Computed values

[HSE06] Pb4Sn2Mg2Te7S in P1: energy of mixing from Pb2SnMgTe4 and Pb2SnMgS4 in the C2/m structure = 9.736 meV/atom